- Rb2MnSe2 [Ibam]: DFT-PBEsol magnetic moment per atom 1.00 μ_B/atom
- V2Mn3CoGa2 [R3m]: DFT-PBEsol magnetic moment per atom 0.23 μ_B/atom